{"compound": "reaction Ru(acac)2(CO)2* → Ru(acac)2(CO)* + CO* on Al-terminated RuAl(100) precovered with 22.3 Ru per nm²", "system": "1.61 nm² cell, acac: acetylacetonate", "method": "r2SCAN+rVV10//rev-vdW-DF2", "remark": "the same calculation in rev-vdW-DF2 missed its lab check on clean surfaces' barriers; may include the slab's own magnetism; the program warned about an electronic state; the search may have missed a lower arrangement of the layer", "energy barrier for the surface reaction from the adsorbed initial state [eV]": 1.19, "transition-state energy referenced to the vapor-phase reactant [eV]": -4.35}
{"compound": "bare p(2×2)-reconstructed Si0.5Ge0.5(100) with buckled dimers", "system": "etch step (*Ge)(*Si)(*SiI)GeI → (*Ge)(*Si)GeI2 + *Si (I moving from its neighbour; once the site has reacted with 1 I2), 1.22 nm² surface cell", "method": "r2SCAN+rVV10", "remark": "one random arrangement of the alloy; other bonds change too; the saddle covers only a later part of the step; so low a frequency is only rough", "transition-state imaginary frequency ν‡ (lower limit) [cm-1]": 43}
{"compound": "CH3 adsorbed on Si-terminated tetragonal WSi2(112) precovered with 4.8 CH3 per nm²", "system": "surface cell area 1.24 nm²", "method": "RPBE//rev-vdW-DF2", "remark": "the same calculation in rev-vdW-DF2 missed its lab check on clean surfaces", "ΔE_ads (negative for stable adsorption) [eV]": -0.89, "coverage-induced change in adsorption energy from the clean surface (positive if weaker) [eV]": 1.65}
{"compound": "θ-aluminium oxide", "system": "Hf_Al-Hf_Al, charge +1, spin 1/2, on the Al site with 6 O at a mean 1.93 Å and the Al site with 6 O at a mean 1.93 Å, about Cs symmetry, nucleus: Hf with 6 O at 2.02 to 2.15 Å, part of the defect and with the most spin, mean of 2 alike", "method": "DFT-HSE06", "remark": "hardly checked against measurements for such a metal; the orbital term is left out, and may be large; the isotropic part lacks core polarization", "isotropic hyperfine coupling constant of ¹⁷⁷Hf [MHz]": -40.9, "¹⁷⁷Hf dipolar HFC A_dip (A∥ = A_iso + 2A_dip) [MHz]": -10.8}